C18H26N6O10 (space group P-1) / r²SCAN+rVV10 / mean Bader basin volume (C) 7.7 Å³ / mean Bader basin volume (H) 4.5 Å³ / mean Bader basin volume (O) 16.8 Å³ / mean Bader basin volume (N) 11.3 Å³
Ag8AuIn2 (space group C2/m) / r2SCAN / mean Bader basin volume (Ag) 17.7 Å³ / mean Bader basin volume (Au) 20.4 Å³ / mean Bader basin volume (In) 18.9 Å³
Ba2Pt6SnP (space group C2/m, no. 12) / r2SCAN / mean Bader basin volume (Ba) 25.5 Å³ / mean Bader basin volume (Pt) 23.0 Å³ / mean Bader basin volume (Sn) 19.6 Å³ / mean Bader basin volume (P) 13.4 Å³
MgHf4Ru5 (space group P4/mmm, no. 123) / r2SCAN / mean Bader basin volume (Mg) 5.4 Å³ / mean Bader basin volume (Hf) 12.8 Å³ / mean Bader basin volume (Ru) 21.8 Å³
LaRhGa2Si (space group Imm2, no. 44) / r2SCAN / mean Bader basin volume (La) 21.4 Å³ / mean Bader basin volume (Rh) 20.8 Å³ / mean Bader basin volume (Ga) 16.5 Å³ / mean Bader basin volume (Si) 17.7 Å³
RbV3Cl12 (space group P-3) / r²SCAN+U+rVV10 / mean Bader basin volume (Rb) 27.0 Å³ / mean Bader basin volume (V) 10.1 Å³ / mean Bader basin volume (Cl) 34.0 Å³
Pu2Pt2In (space group P4/mbm, no. 127) / r2SCAN / mean Bader basin volume (Pu) 20.5 Å³ / mean Bader basin volume (Pt) 24.4 Å³ / mean Bader basin volume (In) 24.1 Å³
MnTi(PO4)2 (space group R3, no. 146) / r²SCAN+U / mean Bader basin volume (Mn) 10.9 Å³ / mean Bader basin volume (Ti) 6.8 Å³ / mean Bader basin volume (P) 2.8 Å³ / mean Bader basin volume (O) 15.5 Å³
LaInS2 (space group P6_3/mmc, no. 194) / r²SCAN+rVV10 / mean Bader basin volume (La) 21.2 Å³ / mean Bader basin volume (In) 30.4 Å³ / mean Bader basin volume (S) 31.3 Å³
ThMoB4 (space group Cmmm, no. 65) / r2SCAN / mean Bader basin volume (Th) 18.5 Å³ / mean Bader basin volume (Mo) 13.5 Å³ / mean Bader basin volume (B) 9.1 Å³
CsKVBr6 (space group Cm) / r²SCAN+U+rVV10 / mean Bader basin volume (Cs) 35.0 Å³ / mean Bader basin volume (K) 23.8 Å³ / mean Bader basin volume (V) 9.3 Å³ / mean Bader basin volume (Br) 35.6 Å³
Rb3Mg2USe6 (space group C2/m, no. 12) / r²SCAN+rVV10 / mean Bader basin volume (Rb) 27.6 Å³ / mean Bader basin volume (Mg) 6.4 Å³ / mean Bader basin volume (U) 19.7 Å³ / mean Bader basin volume (Se) 37.2 Å³
C12H32Se2Si4 (space group P-1, no. 2) / r²SCAN+rVV10 / mean Bader basin volume (Si) 8.8 Å³ / mean Bader basin volume (C) 14.0 Å³ / mean Bader basin volume (H) 7.2 Å³ / mean Bader basin volume (Se) 29.8 Å³
La4MgFe (space group F-43m, no. 216) / r2SCAN / mean Bader basin volume (La) 31.8 Å³ / mean Bader basin volume (Mg) 30.0 Å³ / mean Bader basin volume (Fe) 27.2 Å³
SnSiSe4 (space group P-42c) / r²SCAN+rVV10 / mean Bader basin volume (Sn) 20.9 Å³ / mean Bader basin volume (Si) 8.5 Å³ / mean Bader basin volume (Se) 34.3 Å³
KAgZrSeS2 (space group P2_1/m, no. 11) / r2SCAN / mean Bader basin volume (K) 21.4 Å³ / mean Bader basin volume (Ag) 19.1 Å³ / mean Bader basin volume (Zr) 12.8 Å³ / mean Bader basin volume (Se) 33.8 Å³ / mean Bader basin volume (S) 29.5 Å³